Simulation summary

According to DFT-r2SCAN, the (Mg_Ga + Fe_Ga) complex in wurtzite GaN (charge -1, Cs symmetry, local vibrational mode: the highest of 3, in a phonon gap) has a proportion of the vibrational mode's kinetic energy carried by an N neighbour 2.03 Å away from the Mg of the defect (lesser share of 2 such neighbours) of 0.02, a fractional contribution of a nearby gallium atom to the kinetic energy of the mode (5th highest of 5 such contributions) of 0.02 and a vibration angle of the defect's Mg atom with respect to the c-axis of 89 deg.